LaYGeO<sub>5</sub> in No. 7 by DFT (PBEsol) → calculated largest E<sub>g</sub> near the Fermi energy 3.973 eV, calculated electronic gap between occupied and empty levels 3.973 eV
15R-zinc monosulfide, (11-20)-oriented surface, d<sub>slab</sub> = 5.8 Å by DFT (PBE) → mean NN distance 2.294 Å, slab thickness between the outermost nuclei 4.112 Å, min. internuclear distance 2.262 Å
Si in Ia-3, (110) surface, 4.7 Å film, hydrogen-capped by DFT (PBE) → VBM depth below vacuum 5.06 eV
ScTaPt<sub>2</sub>Ga<sub>2</sub> in No. 26 by DFT (PBEsol) → density of states N(E) averaged over approximately E<sub>F</sub> ± 0.4 eV 0.627 states/eV per atom